{"compound": "TiCuAu2", "space_group": "Pmmm", "method": "r²SCAN", "density of electronic states at ε_F [per eV per atom]": 0.42}